DFT results

MoSSe (P-3m1), N_{Se}, under -3% of biaxial strain in the (0001) plane (on the ordered crystal's own axes), 12.5% N
functional: LDA
calculated highest occupied to lowest unoccupied eigenvalue gap: 0.000 eV

Sn5SiGe6 (P31m), neutral V_{Ge} (site 1 of 3), 36-atom cell
functional: r²SCAN
calculated highest occupied to lowest unoccupied eigenvalue gap: 0.000 eV

rutile germanium(IV) oxide (P42/mnm), Bi_{Ge}, 1 in 8
functional: HSE
calculated highest occupied to lowest unoccupied eigenvalue gap: 0.000 eV

AlGa4InP6 (R3), Pb_{Ga} (site 1 of 2), 1 in 8
functional: GGA-PBE
calculated highest occupied to lowest unoccupied eigenvalue gap: 0.000 eV

ordered W0.25Mo0.75STe (P3m1), neutral W_{Mo} (site 2 of 3), 36-atom cell
functional: HSE
calculated highest occupied to lowest unoccupied eigenvalue gap: 0.049 eV

SnPb2S3 (P21/m)
functional: GGA-PBEsol
calculated highest occupied to lowest unoccupied eigenvalue gap: 0.160 eV

Al2NP (R3m), neutral Al vacancy (4-fold site), 28-atom cell
functional: LDA
calculated highest occupied to lowest unoccupied eigenvalue gap: 0.000 eV

WS2, neutral W vacancy in a sheet, 36-atom cell
functional: HSE
calculated highest occupied to lowest unoccupied eigenvalue gap: 0.798 eV

TiSi2O6 (C222), N_{O} (next to 2 Si), 4.17% N
functional: PBE0+D3(BJ)-ATM
calculated highest occupied to lowest unoccupied eigenvalue gap: 3.397 eV
net spin magnetisation per cell: 1 μ_B
maximum site-projected spin moment: 0.534 μ_B

Bi5SbTe6 (P3m1)
functional: revPBE+D3(BJ)
calculated highest occupied to lowest unoccupied eigenvalue gap: 0.109 eV

Bi7Sb (R3m), Ge_{Bi} (site 2 of 3), 14.3% Ge
functional: r²SCAN
remark: doubtful: it relaxed to a cell whose proportions differ from the given one's by over 8%
calculated highest occupied to lowest unoccupied eigenvalue gap: 0.000 eV

hexagonal GST147, neutral Cu_{i}, 36-atom cell
functional: rev-vdW-DF2
calculated highest occupied to lowest unoccupied eigenvalue gap: 0.000 eV